Computed values

1. Cd1 Se1 Sn1 Te1 in P4/mmm, #123: PET-OMAD-S (machine-learned potential) G_H 24.61 GPa, E_Hill 64.03 GPa, c11 77.96 GPa, c12 51.31 GPa, c13 24.21 GPa, c33 128.7 GPa
2. CuAu-ordered Ga2PAs in P-4m2: SevenNet-0 (machine-learned potential) G_H 29.72 GPa, E_Hill 77.83 GPa, c11 108.1 GPa, c12 38.97 GPa, c13 53.30 GPa, c33 106.5 GPa
3. Cd2 Te3 Zn1 in Cm, #8: PET-MAD-S 1.6 (machine-learned potential) G_H 15.65 GPa, E_Hill 41.57 GPa, polycrystalline Poisson's ratio ν (Hill average) 0.328, polycrystalline longitudinal elastic wave velocity v_l 3.286 km/s, transverse elastic wave velocity in the polycrystal 1.661 km/s, Debye temperature derived from elastic moduli 173.1 K
4. In1 N6 Sc4 Y1 in Cm, #8: r2SCAN meta-GGA G_H 134.7 GPa, E_Hill 328.9 GPa, polycrystalline Poisson's ratio ν (Hill average) 0.221, polycrystalline longitudinal elastic wave velocity v_l 8.408 km/s, transverse elastic wave velocity in the polycrystal 5.029 km/s
5. MgZnGeO4 in Imma: rigid-ion Morse (force field) G_H 73.28 GPa, E_Hill 192.3 GPa
6. Cd2 Co1 in Fddd, #70: PET-OMat-S (machine-learned potential) G_H 24.94 GPa, E_Hill 66.91 GPa, polycrystalline Poisson's ratio ν (Hill average) 0.342, polycrystalline longitudinal elastic wave velocity v_l 3.470 km/s, transverse elastic wave velocity in the polycrystal 1.702 km/s, Debye temperature derived from elastic moduli 216.2 K
7. L12 Fe3Pt: DFT-LDA (remark: doubtful: the run may have ended in a false, metastable or unconverged electronic or spin state) G_H 102.4 GPa, E_Hill 153.8 GPa, c11 122.0 GPa, c12 -9.67 GPa, c44 137.8 GPa, polycrystalline Poisson's ratio ν (Hill average) -0.249
8. La2 O1 Sb2 Tl2 in Imm2, #44: MACE-MPA-0 (machine-learned potential) G_H 8.39 GPa, E_Hill 23.55 GPa
9. Y2NiMnO6 (yttrium nickel manganite) in P-6m2, #187: MACE-MPA-0 (machine-learned potential) G_H 56.16 GPa, E_Hill 148.6 GPa, c11 193.0 GPa, c12 103.0 GPa, c13 116.0 GPa, c33 211.1 GPa
10. Al2 Mg2 Sr1 in Cm, #8: PET-OMat-S (machine-learned potential) G_H 19.53 GPa, E_Hill 49.64 GPa
11. Ga3 In1 Se4 in P3m1, #156: PET-MAD-S 1.6+D3(BJ) (machine-learned potential) G_H 18.38 GPa, E_Hill 46.21 GPa, c11 89.87 GPa, c12 26.14 GPa, c13 11.51 GPa, c33 37.77 GPa
12. cubic barium metatitanate: PET-OMat-S (machine-learned potential) G_H 104.2 GPa, E_Hill 257.1 GPa, c11 276.0 GPa, c12 102.7 GPa, c44 118.0 GPa, polycrystalline Poisson's ratio ν (Hill average) 0.233; vs measured: Young's modulus 120 GPa (cubic, ceramic, above Tc), C11 214 GPa (cubic), C12 140 GPa (cubic), C44 108 GPa (cubic, single crystal, paraelectric phase); BaTiO3 (P4mm): Poisson's ratio 0.3 (ceramic, approximate value); BaTiO3 (tetragonal, P4mm): shear modulus 67 GPa (polycrystal, 293 K, isotropic average from single-crystal data)
13. NbMoN2 in P3m1: PET-OMat-S (machine-learned potential) G_H 16.37 GPa, E_Hill 48.01 GPa, c11 238.6 GPa, c12 214.9 GPa, c13 218.4 GPa, c33 480.2 GPa
14. As6 Ga8 P1 Sb1 in Pmm2, #25: PET-OMAD-S (machine-learned potential) G_H 37.55 GPa, E_Hill 93.88 GPa
15. C1 N2 Ta4 in I4/mmm, #139: PET-MAD-S 1.6 (machine-learned potential) G_H 107.9 GPa, E_Hill 282.2 GPa, c11 484.0 GPa, c12 123.0 GPa, c13 130.9 GPa, c33 467.8 GPa
16. Lu5Sn3 in P63/mcm: DFT (PBEsol) G_H 51.14 GPa, E_Hill 124.6 GPa, c11 157.9 GPa, c12 52.53 GPa, c13 31.14 GPa, c33 126.9 GPa
17. Pb4 Se5 Zn1 in I4/mmm, #139: PET-OMat-S (machine-learned potential) G_H 14.95 GPa, E_Hill 37.70 GPa, c11 61.17 GPa, c12 32.28 GPa, c13 0.40 GPa, c33 54.69 GPa
18. Ge3 Si2 Sn1 in I-4m2, #119: PET-OMat-S (machine-learned potential) G_H 38.65 GPa, E_Hill 95.37 GPa, c11 116.6 GPa, c12 21.79 GPa, c13 41.25 GPa, c33 95.72 GPa
19. B4 N1 P3 in P-43m, #215: SevenNet-l3i5 (machine-learned potential) G_H 125.0 GPa, E_Hill 296.7 GPa, c11 271.3 GPa, c12 101.3 GPa, c44 161.8 GPa, polycrystalline Poisson's ratio ν (Hill average) 0.187
20. Co2 Ru1 Ta1 in P4/mmm, #123: PET-OMat-S (machine-learned potential) G_H 118.2 GPa, E_Hill 303.9 GPa, c11 336.0 GPa, c12 217.6 GPa, c13 168.9 GPa, c33 339.8 GPa
21. F6 In1 Y1 in P4/mmm, #123: PET-MAD-S 1.6 (machine-learned potential) G_H 32.49 GPa, E_Hill 86.65 GPa, polycrystalline Poisson's ratio ν (Hill average) 0.334
22. Bi3 Sb2 Te5 in R-3m, #166: PET-OMAD-S (machine-learned potential) G_H 12.27 GPa, E_Hill 33.83 GPa, c11 89.19 GPa, c12 43.02 GPa, c13 46.33 GPa, c33 40.85 GPa
23. BiRuO3 in R3c, at 5 GPa: CHGNet 0.3.0 (machine-learned potential) G_H 27.25 GPa, E_Hill 77.96 GPa, c11 266.7 GPa, c12 224.6 GPa, c13 162.0 GPa, c33 174.8 GPa
24. Bi3 La4 Sb1 in Pm-3m, #221: DFT (PBE) (remark: doubtful) G_H 21.59 GPa, E_Hill 55.94 GPa, c11 109.0 GPa, c12 13.91 GPa, c44 11.92 GPa, polycrystalline Poisson's ratio ν (Hill average) 0.295